Simulation summary

r²SCAN+rVV10 with HSE06 band edges predicts that P-31c Ti6O(0001) on Fm-3m K2S(111) (remark: this method failed a lab check: a barrier's change between two metals on one substrate) has an n-SBH of -0.103 eV and a p-SBH of 3.46 eV.

r²SCAN+rVV10 with HSE06 band edges gives hexagonal Tc(0001)/X1-La2SiO5(010) (remark: this method failed a lab check: a barrier's change between two metals on one substrate) an n-SBH of 2.34 eV and a p-SBH of 3.90 eV.

r²SCAN with HSE06 band edges predicts that the AlP(110)/CoAl interface (remark: this method failed a lab check: a barrier's change between two contacts on one III–V crystal; this method failed a lab check: a barrier's change between two nitrides or other such compounds on Si or Ge) has an n-SBH of 0.495 eV and a p-SBH of 1.76 eV.

r²SCAN+rVV10 with HSE06 band edges predicts that cubic RuAl(100)/orthorhombic AgCu2PS4(010) (remark: this method failed a lab check: a barrier's change between two metals on one substrate) has an n-SBH of 1.61 eV and a p-SBH of 0.883 eV.

r²SCAN+rVV10 with HSE06 band edges gives Fm-3m TbAs(100) on P43212 Cu2S(101) (remark: this method failed a lab check: a barrier's change between two metals on one substrate; 4f levels left out) an n-SBH of 0.323 eV and a p-SBH of 0.994 eV.

r²SCAN+rVV10 with HSE06 band edges gives Im-3m W(100) on Ibam Ba2ZnAs2(010), fit 2 (remark: this method failed a lab check: a barrier's change between two metals on one substrate) an n-SBH of 0.132 eV and a p-SBH of 0.985 eV.

r²SCAN+rVV10 with HSE06 band edges predicts that hexagonal La(0001)/trigonal BaMg2As2(0001), coincidence cell 2 (remark: this method failed a lab check: a barrier's change between two metals on one substrate) has an n-SBH of 0.146 eV and a p-SBH of 1.43 eV.

r²SCAN+rVV10 with HSE06 band edges gives the Cu(100)/1L-ZrNCl contact (remark: this method failed a lab check: a barrier's change between two contacts, against spectra) an n-SBH of 0.130 eV and a p-SBH of 2.75 eV.